First-principles data

* amorphous HfO2 with 6.7 OH per nm², reaction O-[C6H11]* + MoCl5 → O-MoCl4* + [C6H11]Cl at a full inhibitor layer of 3-hexyne (bound by hexyne + H* → C6H11*; 2.5 per nm²), 1.19 nm² cell: optB88-vdW//r2SCAN+rVV10 (remark: not checked against measurements; an unconfirmed saddle; one patch of a glass that a learned potential made) transition-state energy (relative to the separated reactants) 0.31 eV
* non-crystalline SiCN hydrogenated to 21 at.% H (cell formula Si$_{46}$N$_{32}$C$_{26}$H$_{28}$), one Xe atom, most stable site in a single supercell, center 2.22 Å from the nearest unperturbed host atom, shortest guest–host distance d(Xe–H) = 2.30 Å, static: r2SCAN+rVV10 (remark: the glass is a bond-switching model) Bader charge of Xe 0.05 e, largest displacement of an atom of the glass 0.38 Å, strain energy of the glass 0.24 eV
* isolated neutral Ni–Bi atom pair, energies in the center-of-mass system, collision at zero impact parameter, lowest state found: scalar-relativistic CCSD(T) (remark: not checked against measurements; lacks spin-orbit coupling, which matters here; less sure, as one determinant describes the pair poorly) distance of closest approach (at 1 eV) 1.925 Å, distance of closest approach (at 3 eV) 1.811 Å
* the aqueous cleavage of the Si-O bond of Si(OH)3-OSi(OH)3 (a cluster model of SiO2) by acid hydrolysis with H3O⁺, 1 further explicit water, etchant at 1 mol/L, associative path: ωB97M-V/C-PCM//B3LYP-D4 (remark: this method missed its lab check; the change with temperature is unreliable; with so few waters the separated reactants lie too high, so the etchant seems too reactive) log10 of the Eyring rate per bond in s⁻¹ (80 °C, 1 mol/L of etchant) 0.7, log10 of the Eyring rate per bond in s⁻¹ (160 °C, 1 mol/L of etchant) 1.6
* tetragonal rutile SnO$_{2}$, Sn vacancy defect, charge -3, spin 1/2, about C1 symmetry, nucleus: Sn with 6 O at 2.01 to 2.08 Å, 2.06 Å from the atom with the most spin: PBEsol on HSE06 geometries net spin on the atom (in its Voronoi cell) -0.006 electrons
* nitrogen-on-oxygen substitutional defect in amorphous indium-gallium-zinc oxide (In:Ga:Zn molar ratio of 1:2:1), charge 0, with N bonded to Ga at 1.96 Å, Ga at 1.97 Å, Zn at 2.06 Å, In at 2.15 Å: DFT-r2SCAN (remark: a learned potential made the glass) Bader charge of that N -1.30 e
* the gas-phase dissociative ionization e⁻ + CBrI3 → CBrI2 + I⁺ + 2 e⁻: ωB97M-V//ωB97X-D3(BJ) thermochemical threshold energy at 0 K 11.89 eV
* bare W(110), Mo(C6H6)2 adsorbed on a full inhibitor layer of bis(dimethylamino)dimethylsilane (bound by SiMe2(NMe2)2 → SiC4H12N* + C2H6N*; 1.3 per nm²), 1.48 nm² cell: transition-state theory on rev-vdW-DF2//r2SCAN+rVV10 (remark: not checked against measurements; a structure isn't fully relaxed; with estimated vibrations) Arrhenius activation energy of molecular desorption (250 °C) 0.39 eV, log10 of the rate constant of molecular desorption in s⁻¹ (150 °C) 11.8, log10 of the rate constant of molecular desorption in s⁻¹ (250 °C) 12.7
* Mo$_{3}$Si (#223), Si-on-Mo antisite: PBEsol + defect scattering theory (remark: not checked against measurements) residual resistivity in the dilute limit 14.5 μΩ cm per at.%
* amorphous In-Ga-Zn oxide (In:Ga:Zn = 2:1:2), In atom (neighbours O at 2.11, 2.14, 2.15 and 2.30 Å; nearest metal Ga at 2.97 Å; 1.7 Å from the defect) with the most spin in its sphere at an O vacancy (charge +1; the missing O was bonded to 2 In and 1 Ga; nearest metals In at 1.7 Å, In at 2.1 Å, Ga at 2.1 Å, Ga at 3.2 Å and Zn at 3.4 Å): LAK on r2SCAN geometries (remark: not checked against measurements; a learned potential made the glass; it may ionize in a larger cell; the isotropic part lacks core polarization; this form is never the stable one in HSE06) isotropic ¹¹⁵In hyperfine coupling 2489 MHz, principal ¹¹⁵In hyperfine value (smallest in size) 2414 MHz, principal ¹¹⁵In hyperfine value (middle in size) 2422 MHz, principal ¹¹⁵In hyperfine value (largest in size) 2632 MHz
* Si(OEt)4 adsorbed on amorphous SiO2 with 4.1 OH per nm², associative (non-dissociative) adsorption at 0.69 nm⁻²: r2SCAN+rVV10 (remark: this method missed its lab check; one small patch, and a learned potential made the glass; the surface is metastable, as it has a lower form) adsorption energy (negative if bound) -1.52 eV
* gas-phase reaction e + SnH$_{2}$(OH$_{2}$) → SnH(OH$_{2}$) + H⁺ + 2e: B2GP-PLYP-D3(BJ)//ωB97X-D3(BJ) (remark: not checked against measurements) thermochemical threshold energy at 0 K 16.23 eV
* clean Mo(110), etch step CH3F(g) → CH3 (on 3 Mo) + F (on 3 Mo) (CH3F breaking its C-F bond), 1.12 nm² slab cell: r2SCAN+rVV10 (remark: not checked against measurements; its electronic state is in doubt) activation barrier (from the adsorbed state) 0.86 eV, overall barrier (largest rise from any state to a later one) 0.86 eV
* reaction H2* → 2 H* on Al/Ni-terminated NiAl(110) precovered with 8.5 O per nm², slab cell with a surface area of 0.94 nm²: r2SCAN+rVV10//rev-vdW-DF2 (remark: not checked against measurements) reaction energy (each species adsorbed separately) -0.12 eV
* Al in place of one Rh atom 0.2 Å below the Al/Rh-terminated RhAl(110) surface: BEEF-vdW on rescaled rev-vdW-DF2 geometries (remark: the same calculation in rev-vdW-DF2 missed its lab check on pure metals) substitution energy (Al taken from solid Al, Rh returned to solid Rh) 1.17 eV
* Mo at the Σ13 (31$\bar{4}$0)[0001] STGB in hcp Ru, Ru substitutional site, 2.5 Å off the boundary plane, 1 solute/0.83 nm²: DFT-r2SCAN (remark: this method missed its lab check) segregation energy from a substitutional site in bulk Ru (negative if bound) -0.26 eV